DFT results

Calculations on RbBaNpS₄ (I4mm) with r2SCAN+rVV10 yield an absolute value of the nuclear quadrupole coupling constant of barium of 25.6 MHz and a highest-frequency Ba NQR line of 12.8 MHz.
Calculations on Ti₂Ni₂SnSb (I4̄2d) with r2SCAN yield a closest Ni–Sb contact distance of 2.54 angstrom, a closest Ti–Ni contact distance of 2.56 angstrom and a closest Ni–Sn contact distance of 2.57 angstrom.
With r2SCAN, we obtain for MoPt₁₂Al₃ (P4/mmm) a magnetic moment of 0.05 μB per atom.
With r2SCAN, we obtain for La₆NiSn₂ (Fm3̄m) a real part ε1 of the complex permittivity for 633 nm light of -3.2 and an ε2 at 633 nm of 16.